Li2B2STe2Se (space group C2) was studied in DFT-r2SCAN (remark: without LO-TO splitting), where its ω_max(Γ) equals 623 cm-1.
InGa4AlSb6 (space group P3m1, #156) was studied in B3LYP, where its calculated minimum direct band gap equals 0.793 eV.
La2AuCuGe2 (space group P-6m2, #187) was studied in DFT-PBEsol (remark: doubtful: two programs disagree under PBEsol), where its bare c-axis plasma frequency ωp,c equals 0.770 eV.
Within DFT-PBEsol, Sc3GaO (space group P6_3/mmc, #194) (remark: doubtful) is found to have a room-temperature resistivity of 119.6 uOhm cm.
Within DFT-r2SCAN, HfSi2GeO8 (space group Cmm2, #35) is found to have a volumetric mass density of 6.478 g/cm3, an average nearest-neighbour interatomic distance of 1.817 Å, a length of lattice vector a of 6.113 Å, a length of lattice vector b of 6.315 Å, a lattice parameter c of 5.781 Å and a mean distance between the silicon site and the 6 closest atoms of 1.813 Å.
Nd2BiO2 (space group I4/mmm, #139) was studied in DFT-r2SCAN, where its average volume per atom equals 22.6 Å³ per atom.
SrGeN2 (space group I-42d, #122) was studied in DFT-r2SCAN, where its formation energy per atom equals -0.71 eV atom⁻¹.
Within AM05, Cs3AgMoWO8 (space group P3m1, #156) is found to have a formation energy per atom of -2.05 eV atom⁻¹.
Within DFT (LDA), Ni6BSi2 (space group P-62m, #189) is found to have a N(E) within ~0.2 eV of EF of 0.455 states/eV per atom.
Within DFT-PBEsol, MgZn2Ge3As6 (space group C2, #5) is found to have a N(E) within ~0.4 eV of EF of 0.130 states/eV per atom.
Within DFT-r2SCAN, Cs2HfCl4Br2 (space group C2/m) (+3% biaxial strain in the (100) plane, other dimensions held) is found to have an average nearest-neighbour interatomic distance of 2.786 Å, a shortest bond length from Br to its first coordination sphere of 2.631 Å and a maximum distance from Br to its first-shell neighbors of 2.631 Å.
ScZrP2 (space group R-3m, #166) was studied in RPA@r2SCAN, where its formation energy per atom equals -1.55 eV atom⁻¹.